First-principles data

1T-ZrTe2 in P-3m1
functional: r2SCAN+rVV10
G: 21 GPa
Young's modulus (Y): 49 GPa

LiBO2 in #122
functional: r2SCAN+rVV10
G: 121 GPa
Young's modulus (Y): 294 GPa

Sc2(CN2)3 in #167
functional: r2SCAN
G: 32 GPa
Young's modulus (Y): 85 GPa

Y2ScN3 in P-3m1
functional: r2SCAN+rVV10
G: 137 GPa
Young's modulus (Y): 329 GPa